First-principles data

formula	space group	case	method	remark	quadrupole coupling eQVzz/h of ¹⁴N [MHz]	net spin on the atom (in its Voronoi cell) [electrons]
wurtzite GaN	-	fluorine on the nitrogen site, charge +1, spin 1/2, about Cs symmetry, nucleus: N with 4 Ga at 1.94 to 1.95 Å, 1.95 Å from the atom with the most spin	r2SCAN on HSE06 geometries	this charge is never the stable one	-0.14	0.074
β-Si3N4	P63/m	Mg on Si's site next to interstitial H, charge 0, spin 1/2, about Cs symmetry, nucleus: N with 2 Si at 1.73 to 1.74 Å and 1 Mg at 1.94 Å, with the most spin	r2SCAN on HSE06 geometries	-	4.36	0.658
2H-AlN	-	nitrogen-site vacancy, charge 0, spin 1/2, about Cs symmetry, nucleus: N with 4 Al at 1.88 to 1.89 Å, 1.88 Å from the atom with the most spin	r2SCAN on HSE06 geometries	-	-0.09	0.061
sinoite (N2OSi2)	-	copper on the silicon site, charge +1, spin 2, about C1 symmetry, nucleus: N with 2 Si at 1.76 Å and 1 Cu at 1.85 Å, 1.85 Å from the atom with the most spin	r2SCAN on HSE06 geometries	-	2.32	0.754